Calculated properties

When the reaction Mo(CO)6 → Mo(CO)5* + CO at a full inhibitor layer of butyl(dimethylamino)dimethylsilane (bound by SiMe2(nBu)(NMe2) + H* → SiC6H15* + C2H7N; 2.1 per nm²), less one molecule per cell, on non-crystalline SiO2 with 4.1 surface OH groups per square nanometer (surface cell area 1.45 nm², p = 10 Pa) is calculated with transition-state theory on rev-vdW-DF2//r2SCAN+rVV10 (remark: not checked against measurements; one patch of a glass that a learned potential made; the slab has a lower form; with estimated vibrations), the log10 of the net rate per site in s⁻¹ at 150 °C, for this reaction in the absence of competing ones is -12.2, the log10 of the net rate per site in s⁻¹ at 250 °C, for this reaction in the absence of competing ones is -9.9 and the log10 of the net rate per site in s⁻¹ at 350 °C, for this reaction in the absence of competing ones is -8.3.
When the reaction HfCp(OMe)3 → C8H13HfO3* + H* (by C-H scission; HfCp(OMe)3 = (cyclopentadienyl)trimethoxohafnium) on Ru (0001), bare (surface cell area 1.01 nm², p = 10 Pa) is calculated with transition-state theory on r2SCAN+rVV10 (remark: this method missed its lab check on sticking probabilities; assumes that the H is carried off; crowded by its periodic images), the log10 of the net rate per site in s⁻¹ at 150 °C, for this reaction in the absence of competing ones is 4.1, the log10 of the net rate per site in s⁻¹ at 250 °C, for this reaction in the absence of competing ones is 4.1, the log10 of the net rate per site in s⁻¹ at 350 °C, for this reaction in the absence of competing ones is 4.1 and the log10 of the net rate per site in s⁻¹ at 450 °C, for this reaction in the absence of competing ones is 4.0.
When the reaction MoO2Cl* + H2 → MoHOCl(OH)* on amorphous WO3 with 4.1 OH per nm² (a model of tungsten's native oxide), carrying the product of O-H* + MoO2Cl2 → O-MoO2Cl* + HCl (surface cell area 1.46 nm², p = 10 Pa) is calculated with transition-state theory on r2SCAN+rVV10 (remark: not checked against measurements; one patch of a glass that a learned potential made; the precursor's own reaction is doubtful; the product can fall back, so it assumes a further step that takes 1 s; with estimated vibrations), the log10 of the net rate per site in s⁻¹ at 150 °C, for this reaction in the absence of competing ones is -19.2, the log10 of the net rate per site in s⁻¹ at 250 °C, for this reaction in the absence of competing ones is -17.7, the log10 of the net rate per site in s⁻¹ at 350 °C, for this reaction in the absence of competing ones is -16.7 and the log10 of the net rate per site in s⁻¹ at 450 °C, for this reaction in the absence of competing ones is -16.0.
We ran transition-state theory on optB88-vdW//r2SCAN+rVV10 on the reaction C3H9OSi* + H2 → C3H10OSi + H* at a full inhibitor layer of (diethylamino)trimethylsilane (bound by SiMe3(NEt2) + H* → SiC3H9* + C4H11N; 2.7 per nm²) on amorphous Al2O3 with 7.2 OH per nm² (1.11 nm² cell, gas at 10 Pa) (remark: r2SCAN+rVV10 missed its lab check on layers' densities and losses; one patch of a glass that a learned potential made; the slab has a lower form) and found that its log10 of the net rate per site in s⁻¹ at 150 °C, for this reaction in the absence of competing ones is -21.2, its log10 of the net rate per site in s⁻¹ at 250 °C, for this reaction in the absence of competing ones is -15.6, its log10 of the net rate per site in s⁻¹ at 350 °C, for this reaction in the absence of competing ones is -12.1 and its log10 of the net rate per site in s⁻¹ at 450 °C, for this reaction in the absence of competing ones is -9.9.
When the reaction O-H* + Hf(NMe2)4 → O-Hf(NMe2)3* + HNMe2 (Hf(NMe2)4 = tetrakis(dimethylamido)hafnium) at a full inhibitor layer of hexanethiol (bound by HexSH + OH* → C6H13S* + H2O; 4.2 per nm²) on non-crystalline HfO2 with 6.7 surface OH groups per square nanometer (surface cell area 1.19 nm², p = 10 Pa) is calculated with transition-state theory on r2SCAN+rVV10 (remark: not checked against measurements; a higher saddle may lie on the way; from a constrained structure, not a true saddle; one patch of a glass that a learned potential made; the top may be a constrained point on the way into the layer; with estimated vibrations), the log10 of the net rate per site in s⁻¹ at 150 °C, for this reaction in the absence of competing ones is -33.0, the log10 of the net rate per site in s⁻¹ at 250 °C, for this reaction in the absence of competing ones is -28.3 and the log10 of the net rate per site in s⁻¹ at 350 °C, for this reaction in the absence of competing ones is -25.0.
When the reaction [CH3O]* + Ru(tmm)(CO)3 → [CH3O]Ru(tmm)(CO)2* + CO (Ru(tmm)(CO)3 = tricarbonyl(trimethylenemethane)ruthenium) at a full inhibitor layer of trimethoxy(propyl)silane (bound by Si(nPr)(OMe)3 → SiC5H13O2* + CH3O*; 1.7 per nm²) on TiN (100), bare (surface cell area 1.78 nm², p = 10 Pa) is calculated with transition-state theory on r2SCAN+rVV10 (remark: not checked against measurements; from a constrained structure, not a true saddle; its electronic state is in doubt; the constraint may raise the top; the separated products may be too high; with estimated vibrations), the log10 of the net rate per site in s⁻¹ at 150 °C, for this reaction in the absence of competing ones is -21.7, the log10 of the net rate per site in s⁻¹ at 250 °C, for this reaction in the absence of competing ones is -17.7 and the log10 of the net rate per site in s⁻¹ at 350 °C, for this reaction in the absence of competing ones is -14.9.
When the reaction Mo(CO)6 → Mo(CO)5* + CO on amorphous MoO3 with 4.1 OH per nm² (a model of molybdenum's native oxide) (1.46 nm² cell, gas at 10 Pa) is calculated with transition-state theory on optB88-vdW//r2SCAN+rVV10 (remark: r2SCAN+rVV10 missed its lab check on sticking probabilities; from a constrained structure, not a true saddle; one patch of a glass that a learned potential made; with estimated vibrations), the log10 of the net rate per site in s⁻¹ at 150 °C, for this reaction in the absence of competing ones is -6.7, the log10 of the net rate per site in s⁻¹ at 250 °C, for this reaction in the absence of competing ones is -5.5, the log10 of the net rate per site in s⁻¹ at 350 °C, for this reaction in the absence of competing ones is -4.6 and the log10 of the net rate per site in s⁻¹ at 450 °C, for this reaction in the absence of competing ones is -4.0.
We ran transition-state theory on HSE06-D3(BJ)//r2SCAN+rVV10 on the reaction N-H* + HfCl4 → N-HfCl3* + HCl at a full inhibitor layer of acetic acid (bound by AcOH + NH2* → C2H3O2* + NH3; 4.3 per nm²), less one molecule per cell, on amorphous Si3N4 with surface densities of 4.3 NH2 and 4.3 NH per nm² (surface cell area 1.16 nm², p = 10 Pa) (remark: not checked against measurements; its edge-sharing tetrahedra may be unusually reactive; one patch of a glass that a learned potential made; the slab has a lower form; with estimated vibrations) and found that its log10 of the net rate per site in s⁻¹ at 150 °C, for this reaction in the absence of competing ones is -5.7, its log10 of the net rate per site in s⁻¹ at 250 °C, for this reaction in the absence of competing ones is -2.1 and its log10 of the net rate per site in s⁻¹ at 350 °C, for this reaction in the absence of competing ones is 0.3.
When the reaction AlMe3 → AlMe2* + Me* (AlMe3 = trimethylaluminium) at a full inhibitor layer of butanethiol (bound by BuSH → C4H9* + S* + ½ H2; 2.7 per nm²), less one molecule per cell, on W (110), bare (surface cell area 1.48 nm², p = 10 Pa) is calculated with transition-state theory on rev-vdW-DF2//r2SCAN+rVV10 (remark: not checked against measurements; from a constrained structure, not a true saddle; the product can fall back, so it assumes a further step that takes 1 s; with estimated vibrations), the log10 of the net rate per site in s⁻¹ at 150 °C, for this reaction in the absence of competing ones is 4.0, the log10 of the net rate per site in s⁻¹ at 250 °C, for this reaction in the absence of competing ones is 3.3 and the log10 of the net rate per site in s⁻¹ at 350 °C, for this reaction in the absence of competing ones is 1.0.
We ran transition-state theory on ωB97M-V//r2SCAN+rVV10 on the reaction Hf(OiPr)4 → Hf(OiPr)3* + OiPr* (Hf(OiPr)4 = tetraisopropoxohafnium) on non-crystalline TiO2 with 4.1 surface OH groups per square nanometer (surface cell area 1.46 nm², p = 10 Pa) (remark: r2SCAN+rVV10 missed its lab check on sticking probabilities; a lower path may exist; one patch of a glass that a learned potential made; the product can fall back, so it assumes a further step that takes 1 s) and found that its log10 of the net rate per site in s⁻¹ at 150 °C, for this reaction in the absence of competing ones is -6.2, its log10 of the net rate per site in s⁻¹ at 250 °C, for this reaction in the absence of competing ones is -4.7, its log10 of the net rate per site in s⁻¹ at 350 °C, for this reaction in the absence of competing ones is -3.7 and its log10 of the net rate per site in s⁻¹ at 450 °C, for this reaction in the absence of competing ones is -3.0.
We ran transition-state theory on r2SCAN+rVV10 on the reaction Si-H* + Si2H6 → Si-SiH2(SiH3)* + H2 on Si0.5Ge0.5(100)-(2×1), with one H on each dimer atom (1.22 nm² cell, gas at 10 Pa) (remark: this method missed its lab check on sticking probabilities; one random arrangement of the alloy; other bonds change too; with estimated vibrations) and found that its log10 of the net rate per site in s⁻¹ at 150 °C, for this reaction in the absence of competing ones is -22.0, its log10 of the net rate per site in s⁻¹ at 250 °C, for this reaction in the absence of competing ones is -17.6, its log10 of the net rate per site in s⁻¹ at 350 °C, for this reaction in the absence of competing ones is -14.6 and its log10 of the net rate per site in s⁻¹ at 450 °C, for this reaction in the absence of competing ones is -12.4.
We ran transition-state theory on optB88-vdW//r2SCAN+rVV10 on the reaction HfCp(NMe2)3 → Hf(C5H5)(NMe2)2* + NMe2* (HfCp(NMe2)3 = (cyclopentadienyl)tris(dimethylamido)hafnium) at a full inhibitor layer of butylamine (bound by BuNH2 → C4H10N* + ½ H2; 6.1 per nm²) on Cu (111), bare (surface cell area 1.48 nm², p = 10 Pa) (remark: not checked against measurements; a surface atom is drawn up, over an unknown barrier; an inhibitor lifts off the surface, over an unknown barrier; from a constrained structure, not a true saddle; includes a rearrangement of the surface; the final products' energy is unknown; with estimated vibrations) and found that its log10 of the net rate per site in s⁻¹ at 150 °C, for this reaction in the absence of competing ones is -29.0, its log10 of the net rate per site in s⁻¹ at 250 °C, for this reaction in the absence of competing ones is -24.5 and its log10 of the net rate per site in s⁻¹ at 350 °C, for this reaction in the absence of competing ones is -21.4.
When the reaction InMe3 → InMe2* + Me* (InMe3 = trimethylindium) at a full inhibitor layer of aniline (bound by aniline → C6H6N* + ½ H2; 2.6 per nm²), less one molecule per cell, on Mo (110), bare (surface cell area 1.54 nm², p = 10 Pa) is calculated with transition-state theory on r2SCAN+rVV10 (remark: not checked against measurements; an upper limit; other bonds change too; with estimated vibrations), the log10 of the net rate per site in s⁻¹ at 150 °C, for this reaction in the absence of competing ones is 4.3, the log10 of the net rate per site in s⁻¹ at 250 °C, for this reaction in the absence of competing ones is 4.3 and the log10 of the net rate per site in s⁻¹ at 350 °C, for this reaction in the absence of competing ones is 4.2.
When the reaction BuPO3H2 → O2P(OH)Bu* + H* (by O-H scission; BuPO3H2 = butylphosphonic acid) on native copper oxide modeled as Cu2O(100) with 5.6 bridging OH nm⁻² (surface cell area 1.43 nm², p = 10 Pa) is calculated with transition-state theory on HSE06-D3(BJ)//r2SCAN+rVV10 (remark: r2SCAN+rVV10 missed its lab check on sticking probabilities; a lower path may exist; the product can fall back, so it assumes a further step that takes 1 s; with estimated vibrations), the log10 of the net rate per site in s⁻¹ at 150 °C, for this reaction in the absence of competing ones is -1.6, the log10 of the net rate per site in s⁻¹ at 250 °C, for this reaction in the absence of competing ones is -2.2, the log10 of the net rate per site in s⁻¹ at 350 °C, for this reaction in the absence of competing ones is -4.5 and the log10 of the net rate per site in s⁻¹ at 450 °C, for this reaction in the absence of competing ones is -6.2.
We ran transition-state theory on optB88-vdW//r2SCAN+rVV10 on the reaction MoCl5 → MoCl4* + Cl* at a full inhibitor layer of aniline (bound by aniline + OH* → C6H6N* + H2O; 3.6 per nm²), less one molecule per cell, on wz-CoO(0001) with 5.7 bridging OH nm⁻², as a model of the native oxide on cobalt (surface cell area 1.40 nm², p = 10 Pa) (remark: not checked against measurements; a higher saddle may lie on the way; a product has no bond to the surface, and might desorb; from a constrained structure, not a true saddle; its electronic state is in doubt; this method nearly closes the oxide's gap; with estimated vibrations) and found that its log10 of the net rate per site in s⁻¹ at 250 °C, for this reaction in the absence of competing ones is 4.1, its log10 of the net rate per site in s⁻¹ at 400 °C, for this reaction in the absence of competing ones is 4.1 and its log10 of the net rate per site in s⁻¹ at 550 °C, for this reaction in the absence of competing ones is 4.0.
We ran transition-state theory on optB88-vdW//r2SCAN+rVV10 on the reaction Ru(tmm)(CO)3 → Ru(tmm)(CO)2* + CO (Ru(tmm)(CO)3 = tricarbonyl(trimethylenemethane)ruthenium) at a full inhibitor layer of (dimethylamino)trimethylsilane (bound by SiMe3(NMe2) + H* → SiC3H9* + C2H7N; 2.5 per nm²) on amorphous Si2N2O slab bearing NH2 (1.7 nm⁻²), OH (3.4 nm⁻²) and NH (3.4 nm⁻²) (surface cell area 1.18 nm², p = 10 Pa) (remark: not checked against measurements; a spectator ligand has slipped on or left its metal; from a constrained structure, not a true saddle; its edge-sharing tetrahedra may be unusually reactive; one patch of a glass that a learned potential made; the slab has a lower form; with estimated vibrations) and found that its log10 of the net rate per site in s⁻¹ at 150 °C, for this reaction in the absence of competing ones is -25.3, its log10 of the net rate per site in s⁻¹ at 250 °C, for this reaction in the absence of competing ones is -20.5 and its log10 of the net rate per site in s⁻¹ at 350 °C, for this reaction in the absence of competing ones is -17.2.